Calculated properties

Q³ α-cristobalite SiO2(101) surface (4.9 SiOH nm⁻²), band of the O-H stretch of weakly hydrogen-bonded OH bonded to Si (the higher in wavenumber of 2 such; one mode per cell) at the reacting site before the step Hf-O-H* + ZrCl4 → Hf-O-ZrCl3* + HCl (earlier: HfCl4 binds at O-H and loses Cl as HCl, then H2O replaces the grafted group's Cl with OH, releasing HCl (three times)), cell area 1.6 nm²; GGA-PBEsol (remark: such values missed their lab check in r2SCAN+rVV10); ν̃_harm 3590 cm⁻¹
GaAs, B_{Ga}-v_{Ga}, charge -3, Cs symmetry, local vibrational mode: the 3rd highest of 3; HSE06 at r2SCAN's lattice; harmonic vibrational frequency (64-site supercell, single k-point) 461 cm⁻¹
4H-SiC [P63mc], C_{i}-N_{i}, 4H polytype, charge +1, Cs symmetry, local vibrational mode: the highest of 5; HSE06 at r2SCAN's lattice; ν_harm 1656 cm⁻¹
F-terminated Si(111) (one F per surface Si atom), band of the Si-F stretch of F bonded to Si (one mode per cell), cell area 1.2 nm²; rev-vdW-DF2 (remark: an idealized termination); ν̃_harm 859 cm⁻¹
Ge(110) surface with all other sites capped by H, band of the antisymmetric Si-H stretch of SiH3 bonded to Ge (one mode per cell) at the reacting site before the step SiH3* → SiH* + H2(g) (at two bonded surface atoms (Ge-SiH3 and Ge-H)), cell area 1.4 nm²; GGA-PBEsol; ν̃_harm 2141 cm⁻¹
monoclinic HfO2, C_{O}-Si_{Hf}, charge -2, at a 4-fold site of O, C1 symmetry, local vibrational mode: the highest of 2, mainly a stretch of O-Si; HSE06 at r2SCAN's lattice (remark: its lab check passed, but had no case like this); ν_harm 905 cm⁻¹
β-Si3N4(0001) covered with NH2 (6.0 nm⁻²) and NH (6.0 nm⁻²), band of the scissor of NH2 bonded to Si (4 modes per cell) at the reacting site before the step N-H* + SiMe3(NMe2) → N-SiMe2(NMe2)* + CH4, cell area 1.5 nm²; rev-vdW-DF2 (remark: such values missed their lab check in r2SCAN+rVV10); harmonic freq. (intensity-weighted avg.) 1480 cm⁻¹
H:Si0.5Ge0.5(100)-2×1 with both atoms of every dimer singly H-terminated, band of the Ge-H stretch of GeH bonded to Ge and two Si (one mode per cell) at the reacting site after the step Si-H* + MoO2Cl2 → Si-MoO2Cl* + HCl, cell area 1.2 nm²; rev-vdW-DF2 (remark: one random arrangement of the alloy; the product may have lower forms); ν̃_harm 2014 cm⁻¹
wurtzite GaN [P63mc], Fe on Ga's site next to S on N's site, charge +1, C3v symmetry, local vibrational mode: the 2nd highest of 2, 2-fold degenerate, in a phonon gap; r²SCAN (remark: its lab check passed, but had no case like this); ν_harm 396 cm⁻¹; harmonic frequency with ³⁴S substituted for the defect's ³²S 387 cm⁻¹
gaseous CoOCl2, name: dichlorooxocobalt; ωB97X-D3(BJ); harmonic vibrational frequency of mode 1 of 6 (ascending order) 117 cm⁻¹; harmonic vibrational frequency of mode 2 of 6 (ascending order) 121 cm⁻¹; harmonic vibrational frequency of mode 3 of 6 (ascending order) 147 cm⁻¹; harmonic vibrational frequency of mode 4 of 6 (ascending order) 384 cm⁻¹; harmonic vibrational frequency of mode 5 of 6 (ascending order) 507 cm⁻¹; harmonic vibrational frequency of mode 6 of 6 (ascending order) 1002 cm⁻¹
hydroxylated α-Al2O3(0001) surface with 15.3 bridging OH groups per nm², band of the umbrella of CH3 bonded to O (mixed with the C-C stretch of CH bonded to two C; one mode per cell) at the reacting site after the step O-H* + Hf(MeCp)2Me(OMe) → O-Hf(MeCp)2(OMe)* + CH4, cell area 1.4 nm²; rev-vdW-DF2 (remark: such values missed their lab check in r2SCAN+rVV10; the product may have lower forms); ν̃_harm 1421 cm⁻¹
gaseous AsCl2Br⁻, doublet, anion of: bromodichloroarsine; ωB97X-D3(BJ); harmonic vibrational frequency of mode 1 of 6 (ascending order) 29 cm⁻¹; harmonic vibrational frequency of mode 2 of 6 (ascending order) 87 cm⁻¹; harmonic vibrational frequency of mode 3 of 6 (ascending order) 134 cm⁻¹; harmonic vibrational frequency of mode 4 of 6 (ascending order) 169 cm⁻¹; harmonic vibrational frequency of mode 5 of 6 (ascending order) 233 cm⁻¹; harmonic vibrational frequency of mode 6 of 6 (ascending order) 399 cm⁻¹